DFT results

With rev-vdW-DF2//r²SCAN+rVV10, we obtain for the reaction pyrrole → NC4H4* + H* (by N-H scission, opening one of the surface's Si-O bonds) on amorphous SiO₂ surface with an OH density of 4.1 nm⁻² (slab cell with a surface area of 1.45 nm²) (remark: r2SCAN+rVV10 missed its lab check on barriers; one patch of a glass that a learned potential made; the adsorbed and transition states count from slightly different forms of the surface; the slab has a lower form) a surface reaction barrier starting from the adsorbed state of 2.14 eV. With RPBE//r²SCAN+rVV10, we obtain for the etch step (*Si)GeF3 + HF(g) → *SiH + GeF4(g) (HF breaking the last Ge-Si back bond; once the site has reacted with 2 F2; Ge in place of the reacting Si atom) on mono-F-terminated Si(100)-(2×1) (one F bonded to each dimer atom) (A = 1.18 nm² per surface cell) (remark: r2SCAN+rVV10 missed its lab check on barriers) an E(TS) − E(adsorbed state) of 1.99 eV, an apparent activation barrier relative to the separated reactants of 2.04 eV, a reverse activation energy from the adsorbed products of 2.42 eV and an overall barrier including desorption (largest rise from any state to a later one) of 2.04 eV. With rev-vdW-DF2 on r²SCAN+rVV10 geometries, we obtain for the reaction Si-O + H2O → Si-OH + H-O of one molecule with one Si-O bond in glassy La₂Si₂O₇ (one representative site: d(Si–O) = 1.6 Å, attacked Si neighbors 4 O, leaving O neighbors 1 Si + 2 La, ∠Si–O–X = 124°, 134° from this bond) (remark: barely checked against measurements; a learned potential made the glass; other bonds change too; probably about 0.2 eV too low, to judge by coupled cluster on molecules; the search is unsure in glasses with a metal; the highest of 3 saddles; includes the molecule's move from another atom, where it may react more easily; a higher saddle may lie on the way) an activation energy Ea from the lowest-energy pre-reaction state at the bond of 1.49 eV. With rev-vdW-DF2//r²SCAN+rVV10, we obtain for the etch step (*N)2(*NH)SiF + COF2(g) → (*N)2SiF2 + *NH(COF) (COF2 breaking the Si-N back bond (to *NH)) on beta-Si₃N₄ (0001) surface bearing 6.0 NH₂ and 6.0 NH per nm² (A = 1.50 nm² per surface cell) (remark: r2SCAN+rVV10 missed its lab check on barriers) an E(TS) − E(adsorbed state) of 2.47 eV, an apparent activation barrier relative to the separated reactants of 2.18 eV, an activation energy of the reverse reaction of 0.49 eV and an effective activation energy Ea,eff (largest uphill climb from any state to a later one) of 2.47 eV. With HSE06-D3(BJ)//r²SCAN+rVV10, we obtain for the reaction SiHCl3(g) → SiHCl2* + Cl* (dissociative adsorption) at the two atoms of one dimer (bare Ge and bare Ge) on otherwise H-terminated Si₀.₇₅Ge₀.₂₅(001)-(2×1), coherently strained to Si (−1.0% strain) (lateral cell area of 2.36 nm²) (remark: r2SCAN+rVV10 missed its lab check on barriers; one random arrangement of the alloy) a barrier height referenced to the adsorbed state of 0.39 eV, a relative energy of the transition state (zero = separated reactants) of -0.15 eV, an activation energy of the reverse reaction of 1.77 eV and a maximum uphill energy along the reaction pathway, from any state to any later one of 0.39 eV. With rev-vdW-DF2 on r²SCAN+rVV10 geometries, we obtain for the reaction Si-H + NH3 → Si-NH2 + H2 of one molecule with one Si-H bond in hydrogenated a-SiCN containing 39 atom % H (Si₃₆N₂₂C₂₈H₅₄ supercell) (average of 3 typical bonds) (remark: barely checked against measurements; the glass is a bond-switching model; probably about 0.2 eV too low, to judge by coupled cluster on molecules) an activation energy Ea from the lowest-energy pre-reaction state at the bond of 1.94 eV. With ωB97M-V//r²SCAN+rVV10, we obtain for the reaction SnCl4(g) + H* → SnCl3* + HCl(g) (exchange with a surface group; the two bonds swap partners) at a surface Ge atom next to Ge on H-covered Si(001)-2×1 (lateral cell area of 2.36 nm²) (remark: not checked against measurements; other bonds change too) a barrier height referenced to the adsorbed state of 1.29 eV, a relative energy of the transition state (zero = separated reactants) of 0.81 eV, a reverse activation energy from the adsorbed products of 1.65 eV and an overall energy barrier including desorption (largest rise from any state to a later one) of 1.29 eV. Calculations on the reaction C2H5O* + H2O → EtOH + OH* at a full inhibitor layer of ethanol (bound by EtOH + OH* → C2H5O* + H2O; 5.9 per nm²) on amorphous HfO₂ surface with an OH density of 6.7 nm⁻² (slab cell with a surface area of 1.19 nm²) with ωB97M-V//r²SCAN+rVV10 (remark: r2SCAN+rVV10 missed its lab check on layers' densities and losses; one patch of a glass that a learned potential made; the reference surface relaxed to a lower form) yield a surface reaction barrier starting from the adsorbed state of 0.82 eV, a ΔETS (vs. separated reactants) of -0.32 eV, an energy change of reaction from isolated reactants to adsorbed products of -0.54 eV, a ΔEr for non-interacting reactants going to non-interacting products of 0.21 eV and a by-product desorption energy of 0.75 eV. With RPBE//r²SCAN+rVV10, we obtain for the reaction NH2* + H* → NH3(g) (recombinative desorption) at two neighbouring top atoms (Ga-NH2 and Ga-H) on otherwise H-covered GaN(0001), with one In atom in the nearest like top site that isn't bonded to the site (H on three top atoms in four, 1.05 nm² cell) (remark: r2SCAN+rVV10 missed its lab check on barriers) an activation energy barrier (Ea) of 1.21 eV, a reverse activation energy from the adsorbed products of 0.49 eV and an overall energy barrier including desorption (largest rise from any state to a later one) of 1.83 eV. Calculations on the reaction Si2H6(g) → SiH3* + SiH3* (dissociative adsorption; the two halves go to the two atoms of one dimer) at whichever two nearby dimer atoms give the lowest path (bare Ge and bare Ge) on clean Ge(001)-(2×1) surface, εxx = εyy = −1.5% (lateral cell area of 2.48 nm²) with HSE06-D3(BJ)//r²SCAN+rVV10 (remark: r2SCAN+rVV10 missed its lab check on barriers) yield a barrier height referenced to the adsorbed state of 1.08 eV, a relative energy of the transition state (zero = separated reactants) of 0.32 eV, an activation energy of the reverse reaction of 2.44 eV and a maximum uphill energy along the reaction pathway, from any state to any later one of 1.08 eV. Calculations on the reaction O-H* + APTES → O-Si(OEt)2(C3H8N)* + EtOH (APTES = (3-aminopropyl)triethoxysilane) on amorphous Al₂O₃ surface with an OH density of 7.2 nm⁻² (slab cell with a surface area of 1.11 nm²) with optB88-vdW//r²SCAN+rVV10 (remark: r2SCAN+rVV10 missed its lab check on barriers; crowded by its periodic images; one patch of a glass that a learned potential made; the slab has a lower form) yield a surface reaction barrier starting from the adsorbed state of 1.31 eV and a ΔETS (vs. separated reactants) of -1.18 eV. With RPBE//r²SCAN+rVV10, we obtain for the reaction O-H* + Zr(NMe2)4 → O-Zr(NMe2)3* + HNMe2 (first ligand exchange) on monoclinic ZrO₂(1̄11) with a bridging hydroxyl coverage of 4.5 OH/nm² (lateral cell area of 1.33 nm²) (remark: r2SCAN+rVV10 missed its lab check on barriers; a higher saddle may lie on the way; a lower path may exist) a barrier height referenced to the adsorbed state of 0.40 eV, a relative energy of the transition state (zero = separated reactants) of 1.14 eV, a reverse activation energy from the adsorbed products of 0.74 eV and an overall energy barrier including desorption (largest rise from any state to a later one) of 1.14 eV. Calculations on the reaction AsH3(g) → AsH2* + H* (dissociative adsorption; AsH2 goes to the Ga atom and H to the As atom) at two bonded surface atoms (bare Ga and bare As) on GaAs(110) clean surface (lateral cell area of 1.35 nm²) with rev-vdW-DF2//r²SCAN+rVV10 (remark: r2SCAN+rVV10 missed its lab check on barriers) yield a barrier height referenced to the adsorbed state of 1.16 eV, a relative energy of the transition state (zero = separated reactants) of 0.66 eV and an activation energy of the reverse reaction of 1.22 eV.